First-principles data

When Si_C near the interface of SiO2 on polar 4H-SiC faces, structure model 3 (interface 1: SiO2 on Si-face 4H-SiC(0001), depth in SiC: 3.8 Å, nearest neighbors of site: 4 Si) is calculated with DFT (r2SCAN) (remark: one site in one model; shallow levels aren't counted), the trap charge state in equilibrium with EF at Ev of 4H-SiC is 1 e and the most stable charge state when EF lies at the CBM of 4H-SiC is 0.00 e.